First-principles data

PET-OMat-S (machine-learned potential) run on La2RuAlO6 (P4/mmm) finished: average volume per atom = 11.8 Å³ per atom
DFT-PBEsol run on SiGe (P-6m2), -0.5% biaxial strain in the (10-10) plane finished: average volume per atom = 21.3 Å³ per atom
PET-OMat-S (machine-learned potential) run on orthorhombic Cd1 Co1 F4 (Cmmm) (remark: without LO-TO splitting) finished: highest Γ-point phonon frequency = 461 cm⁻¹
HSEsol run on Pt1 S2, 2D slab finished: theoretical min. direct gap = 2.826 eV
PET-OMat-S (machine-learned potential) run on rhombohedral Li2 Ni1 Pt1 Zn4 (R-3m) finished: isotropic shear modulus μ (Hill approximation) = 32.26 GPa, Young's modulus (Voigt–Reuss–Hill average) = 86.98 GPa, c11 = 166.6 GPa, c12 = 67.75 GPa, c13 = 49.74 GPa, c33 = 191.6 GPa
DFT-PBEsol run on trigonal Al3 In3 P2 Sb4 (P3m1), at a pressure of 2 GPa finished: average volume per atom = 27.8 Å³ per atom
DFT-PBEsol run on orthorhombic Ba2 O6 Sc1 Ta1 (Pmm2), uniaxial strain ε = -3% along [100] (remark: doubtful) finished: harmonic mean of the directional hole effective masses = 1.635 m0
DFT-PBEsol run on monoclinic ordered Hf0.5Zr0.5O2 (P2/c) finished: theoretical min. direct gap = 4.175 eV